Relaxed structures from a DFT study of Si3H8 adsorbed on Si-terminated tetragonal WSi2(112) precovered with 8.0 Cl per nm²

They can include metastable forms and reference structures, such as a clean host or a free molecule. Learned potentials proposed many of the starting structures, and made any amorphous part.

A slab (Cl10H8Si63W24), relaxed in rev-vdW-DF2 with the first 48 atoms held:
105
Lattice="12.8777 0 0 -3.2607 9.6582 0 0 0 27.5" pbc="T T F"
Si 3.079 3.092 6
Si 9.518 3.092 6
Si -0.154 6.311 6
Si 6.285 6.311 6
Si 3.051 9.531 6
Si 9.49 9.531 6
Si 5.51 2.3 6.67
Si 11.949 2.3 6.67
Si 2.276 5.519 6.67
Si 8.715 5.519 6.67
Si -0.957 8.739 6.67
Si 5.482 8.739 6.67
W 1.479 1.485 7.322
W 7.918 1.485 7.322
W 4.685 4.705 7.322
W 11.124 4.705 7.322
W 1.451 7.924 7.322
W 7.89 7.924 7.322
Si 3.887 0.671 7.973
Si 10.326 0.671 7.973
Si 0.654 3.89 7.973
Si 7.093 3.89 7.973
Si 3.86 7.109 7.973
Si 10.299 7.109 7.973
Si 3.085 3.098 8.643
Si 9.524 3.098 8.643
Si -0.148 6.317 8.643
Si 6.29 6.317 8.643
Si 3.057 9.537 8.643
Si 9.496 9.537 8.643
W 5.493 2.283 9.294
W 11.932 2.283 9.294
W 2.26 5.503 9.294
W 8.699 5.503 9.294
W -0.973 8.722 9.294
W 5.465 8.722 9.294
Si 1.462 1.468 9.946
Si 7.901 1.468 9.946
Si 4.668 4.688 9.946
Si 11.107 4.688 9.946
Si 1.435 7.907 9.946
Si 7.874 7.907 9.946
Si 3.893 0.676 10.616
Si 10.332 0.676 10.616
Si 0.66 3.896 10.616
Si 7.099 3.896 10.616
Si 3.866 7.115 10.616
Si 10.304 7.115 10.616
W 3.059 3.082 11.234
W 3.036 9.527 11.244
W 9.524 3.103 11.311
W -0.168 6.314 11.275
W 6.297 6.307 11.274
W 9.495 9.515 11.273
Si 2.282 5.511 11.87
Si 8.738 5.472 11.864
Si 5.478 8.734 11.876
Si -0.965 8.754 11.889
Si 5.48 2.286 12
Si 11.936 2.295 12.044
Si 7.846 1.444 12.702
Si 1.483 1.513 12.735
Si 4.661 4.653 12.747
Si 11.142 4.704 12.691
Si 7.857 7.932 12.748
Si 1.449 7.9 12.752
W 3.861 7.136 13.128
W 3.911 0.683 13.204
W 10.31 0.675 13.171
W 7.125 3.917 13.189
W 0.721 3.957 13.178
W 10.329 7.129 13.209
Si 3.097 3.097 13.818
Si -0.146 6.273 13.838
Si 3.037 9.501 13.85
Si 9.644 9.483 13.824
Si 6.106 6.339 13.873
Si 9.29 2.86 14.04
Si 8.358 5.837 14.25
Si 2.43 5.544 14.49
Si -0.617 8.586 14.523
Si 5.393 8.928 14.518
Si 11.617 1.285 15.153
Cl 6.199 3.093 15.449
Si 4.617 1.445 15.468
Cl -0.037 3.101 15.452
Cl 9.631 6.583 15.783
Cl 9.576 3.216 16.151
Cl 2.285 5.66 16.566
Cl -0.861 8.508 16.601
Cl 5.422 8.616 16.58
Cl 5.608 0.194 16.84
Cl 3.275 2.379 16.802
H 7.069 5.598 16.922
Cl 11.724 0.582 17.087
H -1.242 5.253 17.621
Si 7.136 5.341 18.397
H 7.07 3.865 18.616
H 9.261 7.655 18.925
Si 11.092 5.042 18.995
H 5.936 5.982 19.015
H 10.862 3.579 19.199
Si 9.092 6.231 19.359
H -0.765 5.509 19.98
H 8.86 6.24 20.84

A slab (Cl10H8Si63W24), relaxed in rev-vdW-DF2 with the first 48 atoms held:
105
Lattice="12.8777 0 0 -3.2607 9.6582 0 0 0 27.5" pbc="T T F"
Si 3.079 3.092 6
Si 9.518 3.092 6
Si -0.154 6.311 6
Si 6.285 6.311 6
Si 3.051 9.531 6
Si 9.49 9.531 6
Si 5.51 2.3 6.67
Si 11.949 2.3 6.67
Si 2.276 5.519 6.67
Si 8.715 5.519 6.67
Si -0.957 8.739 6.67
Si 5.482 8.739 6.67
W 1.479 1.485 7.322
W 7.918 1.485 7.322
W 4.685 4.705 7.322
W 11.124 4.705 7.322
W 1.451 7.924 7.322
W 7.89 7.924 7.322
Si 3.887 0.671 7.973
Si 10.326 0.671 7.973
Si 0.654 3.89 7.973
Si 7.093 3.89 7.973
Si 3.86 7.109 7.973
Si 10.299 7.109 7.973
Si 3.085 3.098 8.643
Si 9.524 3.098 8.643
Si -0.148 6.317 8.643
Si 6.29 6.317 8.643
Si 3.057 9.537 8.643
Si 9.496 9.537 8.643
W 5.493 2.283 9.294
W 11.932 2.283 9.294
W 2.26 5.503 9.294
W 8.699 5.503 9.294
W -0.973 8.722 9.294
W 5.465 8.722 9.294
Si 1.462 1.468 9.946
Si 7.901 1.468 9.946
Si 4.668 4.688 9.946
Si 11.107 4.688 9.946
Si 1.435 7.907 9.946
Si 7.874 7.907 9.946
Si 3.893 0.676 10.616
Si 10.332 0.676 10.616
Si 0.66 3.896 10.616
Si 7.099 3.896 10.616
Si 3.866 7.115 10.616
Si 10.304 7.115 10.616
W 3.074 3.079 11.282
W 9.506 3.092 11.273
W -0.166 6.319 11.252
W 6.296 6.312 11.33
W 3.046 9.512 11.255
W 9.49 9.524 11.266
Si 11.943 2.297 11.87
Si 2.267 5.517 11.87
Si -0.981 8.73 11.868
Si 5.492 2.271 12.008
Si 8.687 5.515 12.059
Si 5.471 8.723 12.051
Si 1.45 1.476 12.749
Si 7.935 1.487 12.699
Si 4.652 4.658 12.653
Si 11.104 4.726 12.687
Si 1.426 7.907 12.734
Si 7.914 7.935 12.655
W 0.647 3.912 13.117
W 3.856 0.64 13.162
W 10.405 0.707 13.171
W 7.095 3.928 13.24
W 3.841 7.095 13.177
W 10.378 7.178 13.179
Si 6.222 0.052 13.79
Si 9.663 2.995 13.799
Si -0.173 6.253 13.814
Si 9.499 9.496 13.843
Si 2.954 3.233 13.851
Si 5.992 6.076 14.056
Si -0.657 2.214 14.481
Si 2.155 5.729 14.53
Si -0.788 8.692 14.489
Si 8.648 4.611 15.085
Si 4.406 8.458 15.131
Si 4.317 1.861 15.195
Cl 9.482 0.025 15.448
Cl 6.155 2.974 15.459
Cl 9.746 6.406 15.493
Cl 6.449 6.486 16.138
Cl -0.76 2.32 16.564
Cl 2.053 5.455 16.599
Cl -0.751 8.401 16.562
Cl 8.712 3.86 17.024
H 8.814 8.774 16.987
Cl 3.665 8.558 17.055
Cl 3.719 1.854 17.159
Si 8.966 8.939 18.47
H 0.442 0.272 18.715
H 9.686 1.257 18.691
H 10.697 6.24 18.797
H 5.925 8.621 19.311
Si 10.21 0.046 19.394
H 8.364 5.963 19.421
Si 9.532 6.893 19.469
H 10.425 0.381 20.834
H 9.881 7.138 20.901

A slab (Cl10H8Si63W24), relaxed in rev-vdW-DF2 with the first 48 atoms held:
105
Lattice="12.8777 0 0 -3.2607 9.6582 0 0 0 27.5" pbc="T T F"
Si 3.079 3.092 6
Si 9.518 3.092 6
Si -0.154 6.311 6
Si 6.285 6.311 6
Si 3.051 9.531 6
Si 9.49 9.531 6
Si 5.51 2.3 6.67
Si 11.949 2.3 6.67
Si 2.276 5.519 6.67
Si 8.715 5.519 6.67
Si -0.957 8.739 6.67
Si 5.482 8.739 6.67
W 1.479 1.485 7.322
W 7.918 1.485 7.322
W 4.685 4.705 7.322
W 11.124 4.705 7.322
W 1.451 7.924 7.322
W 7.89 7.924 7.322
Si 3.887 0.671 7.973
Si 10.326 0.671 7.973
Si 0.654 3.89 7.973
Si 7.093 3.89 7.973
Si 3.86 7.109 7.973
Si 10.299 7.109 7.973
Si 3.085 3.098 8.643
Si 9.524 3.098 8.643
Si -0.148 6.317 8.643
Si 6.29 6.317 8.643
Si 3.057 9.537 8.643
Si 9.496 9.537 8.643
W 5.493 2.283 9.294
W 11.932 2.283 9.294
W 2.26 5.503 9.294
W 8.699 5.503 9.294
W -0.973 8.722 9.294
W 5.465 8.722 9.294
Si 1.462 1.468 9.946
Si 7.901 1.468 9.946
Si 4.668 4.688 9.946
Si 11.107 4.688 9.946
Si 1.435 7.907 9.946
Si 7.874 7.907 9.946
Si 3.893 0.676 10.616
Si 10.332 0.676 10.616
Si 0.66 3.896 10.616
Si 7.099 3.896 10.616
Si 3.866 7.115 10.616
Si 10.304 7.115 10.616
W 6.276 6.308 11.226
W 9.486 9.524 11.226
W 3.078 3.098 11.275
W 9.492 3.089 11.285
W -0.161 6.306 11.255
W 3.063 9.526 11.266
Si 5.503 2.278 11.888
Si 2.258 5.499 11.894
Si 5.509 8.681 11.925
Si -0.966 8.758 11.863
Si 11.939 2.291 12.017
Si 8.655 5.524 12.077
Si 4.663 4.695 12.518
Si 7.932 7.933 12.617
Si 11.114 4.709 12.697
Si 1.433 7.894 12.731
Si 1.436 1.454 12.829
Si 7.893 1.483 12.765
W 3.931 0.661 13.131
W 10.345 0.65 13.235
W 0.706 3.937 13.194
W 7.023 3.913 13.216
W 3.889 7.12 13.165
W 10.373 7.182 13.165
Si -0.194 6.28 13.81
Si 9.523 9.506 13.814
Si 3.034 2.997 13.865
Si 9.645 3.048 13.858
Si 3 9.483 13.854
Si 5.649 2.19 14.53
Si 5.559 5.695 14.47
Si 2.134 5.841 14.529
Si -0.763 8.73 14.479
Si 5.378 8.884 14.515
Si 8.339 4.584 15.156
Cl -0.185 3.076 15.443
Cl 9.507 6.434 15.401
Si 11.207 1.295 15.488
Cl 5.113 5.394 16.479
Cl -0.65 8.552 16.549
Cl 5.612 1.877 16.591
Cl 1.817 5.875 16.59
Cl 5.181 8.798 16.587
Cl 9.103 9.592 16.649
H 2.353 2.267 16.959
Cl 10.117 2.054 17.079
Cl 8.071 4.371 17.177
Si 2.483 2.59 18.419
H -0.242 4.334 18.543
H 3.476 3.702 18.554
H 4.534 0.186 19.1
Si 0.428 3.259 19.337
H -0.491 2.085 19.427
Si 3.247 0.73 19.63
H -1.039 9.301 19.607
H 0.676 3.77 20.719
H 3.454 1.143 21.051

A slab (Cl10Si60W24), relaxed in rev-vdW-DF2 with the first 48 atoms held:
94
Lattice="12.8777 0 0 -3.2607 9.6582 0 0 0 27.5" pbc="T T F"
Si 3.079 3.092 6
Si 9.518 3.092 6
Si -0.154 6.311 6
Si 6.285 6.311 6
Si 3.051 9.531 6
Si 9.49 9.531 6
Si 5.51 2.3 6.67
Si 11.949 2.3 6.67
Si 2.276 5.519 6.67
Si 8.715 5.519 6.67
Si -0.957 8.739 6.67
Si 5.482 8.739 6.67
W 1.479 1.485 7.322
W 7.918 1.485 7.322
W 4.685 4.705 7.322
W 11.124 4.705 7.322
W 1.451 7.924 7.322
W 7.89 7.924 7.322
Si 3.887 0.671 7.973
Si 10.326 0.671 7.973
Si 0.654 3.89 7.973
Si 7.093 3.89 7.973
Si 3.86 7.109 7.973
Si 10.299 7.109 7.973
Si 3.085 3.098 8.643
Si 9.524 3.098 8.643
Si -0.148 6.317 8.643
Si 6.29 6.317 8.643
Si 3.057 9.537 8.643
Si 9.496 9.537 8.643
W 5.493 2.283 9.294
W 11.932 2.283 9.294
W 2.26 5.503 9.294
W 8.699 5.503 9.294
W -0.973 8.722 9.294
W 5.465 8.722 9.294
Si 1.462 1.468 9.946
Si 7.901 1.468 9.946
Si 4.668 4.688 9.946
Si 11.107 4.688 9.946
Si 1.435 7.907 9.946
Si 7.874 7.907 9.946
Si 3.893 0.676 10.616
Si 10.332 0.676 10.616
Si 0.66 3.896 10.616
Si 7.099 3.896 10.616
Si 3.866 7.115 10.616
Si 10.304 7.115 10.616
W 6.277 6.309 11.227
W 9.486 9.523 11.226
W 3.078 3.099 11.27
W 9.492 3.089 11.285
W -0.161 6.305 11.258
W 3.062 9.527 11.266
Si 5.505 2.278 11.887
Si 2.257 5.501 11.894
Si 5.508 8.682 11.926
Si -0.967 8.757 11.862
Si 11.94 2.291 12.018
Si 8.655 5.522 12.078
Si 4.663 4.697 12.521
Si 7.932 7.934 12.619
Si 11.117 4.707 12.701
Si 1.434 7.895 12.734
Si 1.439 1.452 12.826
Si 7.893 1.485 12.765
W 3.927 0.661 13.126
W 10.346 0.652 13.235
W 0.709 3.934 13.192
W 7.02 3.913 13.217
W 3.888 7.122 13.165
W 10.373 7.179 13.166
Si 3.042 3.009 13.849
Si -0.191 6.278 13.815
Si 9.524 9.501 13.813
Si 9.651 3.045 13.859
Si 2.994 9.493 13.855
Si 5.603 2.218 14.534
Si 5.575 5.715 14.463
Si 2.141 5.827 14.532
Si -0.767 8.733 14.479
Si 5.363 8.905 14.516
Si 8.341 4.571 15.157
Cl 9.508 6.42 15.403
Si 11.222 1.287 15.491
Cl -0.13 3.033 15.452
Cl 5.162 5.469 16.486
Cl 5.484 1.935 16.596
Cl 1.841 5.811 16.596
Cl -0.64 8.604 16.551
Cl 5.148 8.86 16.587
Cl 9.072 9.531 16.631
Cl 10.18 2.069 17.102
Cl 8.073 4.333 17.173
